Simulation summary

Crystal	System	Method	Remark	log₁₀ of the uptake selectivity ratio, TiN(100) over Al2O3, at 250 °C	log₁₀ of the uptake selectivity ratio, TiN(100) over Al2O3, at 400 °C	log₁₀ of the uptake selectivity ratio, TiN(100) over Al2O3, at 550 °C
bare TiN(100) versus amorphous Al2O3 with 7.2 OH per nm²	initial uptake of WOCl4 with no inhibitor, precursor at 10 Pa	transition-state theory on rev-vdW-DF2//r²SCAN+rVV10 (no better than guessing on published processes)	this method missed its lab check on sticking probabilities; first steps on ideal surfaces, not a film's selectivity; one patch of a glass that a learned potential made; the slab has a lower form; this approach missed its lab check on selectivity; uptake on Al2O3 may be too high; uptake on TiN(100) may be too high	0.0	0.0	0.0